Simulation summary

Q: What does r²SCAN give for Ni interstitial in a-Y₂O₃ (net charge +3, mean of per-cell minimum-energy sites) (remark: this method missed its lab check; a learned potential made the glass)?
A: The distance from Ni to its nearest neighbor is 1.83 Å.

Q: What does DD-PBE0 give for missing oxygen atom in amorphous In-Sn oxide with an In-to-Sn atomic ratio of 5:1 (site-averaged) (remark: a learned potential made the glass; leaves out levels buried in the valence band, so may be too shallow; some of its traps are shallow in r2SCAN, and may ionise in a larger cell)?
A: The E_d − E_C (filled KS defect level), q = 0 is -1.23 eV.

Task: estimate the PBEsol ΔSCF on r2SCAN+rVV10 geometries result for a Si atom (bonded to O and 3 C) of intact adsorbed SiMe3(OMe) on adsorbate-free cubic-phase TaN(100) with structural distortion (surface concentration Γ = 0.65 nm⁻²) (remark: not checked against measurements; the thin slab distorts; the surface is metastable, as it has a lower form; the slab is probably too thin, so it may be 0.4 eV off; at best metastable, as a reacted form is lower; the hole is probably overscreened in this small cell).
Answer: core-level Si 2p3/2 binding-energy shift (relative to Si bonded to O and 3 C in gaseous SiMe3(OMe), after adding the adsorbate-free surface's work function) -0.23 eV

Task: estimate the ωB97M-V/SMD//B3LYP-D4 result for the Si-N bond-breaking reaction in wet etching of silicon nitride by aqueous F⁻ (cluster model SiF₃-NHSi(OH)₃) (3 additional explicit water molecules, 1 M etchant, associative mechanism) (remark: this method missed its lab check).
Answer: ΔE_elec of the adduct intermediate Int3 vs. separated reactants -155.9 kJ/mol, electronic energy change from the isolated reactants to the fourth TS (cleavage of the silicon–nitrogen bond) -128.3 kJ/mol and electronic energy change from the isolated reactants to the product complex -143.9 kJ/mol

Task: estimate the r2SCAN on HSE06 geometries result for C on Si's site next to interstitial C in 4H-SiC (space group P63mc) (4H polytype, charge +1, spin 1/2, on the quasi-cubic site of Si, about Cs symmetry, nucleus: C with 4 Si at 1.88 to 1.89 Å, 4.24 Å from the atom with the most spin, mean of 2 alike).
Answer: ∫(ρ↑ − ρ↓) dV over the atom's Voronoi cell 0.014 electrons

Q: What does ωB97M-V/SMD//B3LYP-D4 give for INT2 for Si–O cleavage by HF in the SiO₂ cluster model SiF₃-OSiH₃ in aqueous solution (1 further explicit water, etchant at 1 mol/L, associative path; at this point: adduct) (remark: a structure keeps a stray imaginary mode)?
A: The Wiberg bond index (WBI) for the Si-O bond to the departing group is 0.43, the central Si atomic charge (IAO) is 2.10 e and the charge of the departing O atom in the intrinsic atomic orbital basis is -0.85 e.

Q: What does binary-encounter-Bethe (BEB) theory on Hartree-Fock orbitals with an ωB97M-V threshold give for gaseous Si(OMe)3(dmae) (name: (2-dimethylaminoethoxy)trimethoxysilane) (remark: this method missed its lab check)?
A: The maximum of the total ionization cross section σ_ion(E) for electron collisions is 28.8 Å².

Q: What does PBEsol ΔSCF on r2SCAN+rVV10 geometries give for an O atom (bonded to C and Si, and to Ni of the surface) of intact adsorbed Si(OEt)4 on bare Pnma-NiSi(010) (shortest cell edge along b) (surface concentration Γ = 0.44 nm⁻²) (remark: not checked against measurements; the thin slab distorts; the surface is metastable, as it has a lower form)?
A: The core-level O 1s binding-energy shift (relative to O bonded to C and Si in gaseous Si(OEt)4, after adding the adsorbate-free surface's work function) is 0.47 eV.